First-principles data

Mg3InSn4 in P4/mmm
functional: r2SCAN meta-GGA
mean Bader charge (Mg): 1.47 e
mean Bader charge (In): -0.14 e
mean Bader charge (Sn): -1.07 e

Li₉NS₃ in Pm-3m
functional: r2SCAN meta-GGA
mean electron mass: 0.39 electron masses

MgCuAl in Fmmm
functional: r2SCAN meta-GGA
energy of formation: -0.1 eV per atom

CsRbAs₂P in Fmmm
functional: r2SCAN+rVV10 shifted to the HSE06 gap
refractive index at long wavelengths: 2.62
electronic permittivity: 6.84
birefringence at long wavelengths: 0.809
birefringence at 589 nm: 0.521
onset of direct absorption at 1 per μm: 1.37 eV
calculated onset above band gap: 0.33 eV

Sr₃Pd₇Ag₂ in R-3m
functional: r2SCAN meta-GGA
interband ε2 (0.5 eV): 31
interband ε2 (0.75 eV): 21
interband ε2 (1 eV): 25
interband ε2 (1.25 eV): 37
interband ε2 (1.5 eV): 29
interband ε2 (2 eV): 21

double perovskite barium nickel tungstate
functional: r2SCAN+U
mean spins with what they induce (Ni): 2 μB

Ca₂Pt₃GaAl₄ in P-4m2
functional: r2SCAN meta-GGA
resistivity times mean free path along worst axis: 28.0 ×10⁻¹⁶ Ω m²

Hf3Zr4TaN8 in R-3m
functional: r2SCAN meta-GGA
calculated band gap: 0.0 eV

Na₂(SH)Br in P2₁/m
functional: r2SCAN meta-GGA
electron mass (at 8° from [101]): 0.37 m_e
electron mass (across that direction): 0.35 m_e

BaPt₄Ge₁₂ in Im-3
functional: r2SCAN meta-GGA
field gradient Vzz (Ba): 0.00 ×10²¹ V/m²
field gradient Vzz (Ge): 6.62 ×10²¹ V/m²
field gradient's asymmetry (Ge): 0.22
quadrupole coupling size (Ge): 31.4 MHz
highest NQR line (Ge): 5.21 MHz

C₆H₁₁ClNO₂Rh in P-1
functional: r2SCAN+rVV10 shifted to the HSE06 gap
onset of direct absorption at 1 per μm: 4.18 eV
calculated onset above band gap: 0.01 eV
onset of direct absorption at 10 per μm: 4.29 eV
direct absorption at 589 nm: 0.00 per μm
efficiency of an ideal solar cell 0.5 μm thick by direct absorption: 0.0 %

ZrPt₆Cu₅ in Cmmm
functional: r2SCAN meta-GGA
colour CIELAB (L*): 79
colour CIELAB (a*): 1
colour CIELAB (b*): -1
colour CIELAB (C*): 2

GaNpO in Pmmn
functional: r2SCAN meta-GGA
volume: 18 Å³ per atom

Ca₂ZnSn₂ in C2/m
functional: r2SCAN meta-GGA
resistivity times mean free path along worst axis: 106 ×10⁻¹⁶ Ω m²

C₁₀H₁₃N₅OS in C2
functional: r2SCAN+rVV10
calculated band gap: 3.2 eV

Ti₄Pt₃Cu₄ in Immm
functional: r2SCAN meta-GGA
states at the Fermi level: 0.55 per eV per atom